Calculated properties

isolated Zn⁰–Cs⁰ atom pair, lowest-energy state found, with respect to the isolated atoms by scalar-relativistic ωB97M-V (remark: not checked against measurements) -> interaction energy (3.5 Å apart) 0.065 eV, interaction energy (3.75 Å apart) -0.005 eV
an isolated pair of neutral He and Ca atoms, lowest electronic state found, relative to the separate atoms by scalar-relativistic PBE0 (remark: not checked against measurements) -> interaction energy (1.2 Å apart) 8.747 eV, interaction energy (1.3 Å apart) 6.045 eV, interaction energy (1.4 Å apart) 4.195 eV, interaction energy (1.5 Å apart) 2.947 eV, interaction energy (1.6 Å apart) 2.113 eV, interaction energy (1.8 Å apart) 1.188 eV